Calculated properties

We ran r2SCAN meta-GGA on interstitial Cl in Al3Li (Pm-3m) and found that its displacement of the Cl atom from the nearest ideal Al lattice site is 1.21 Å.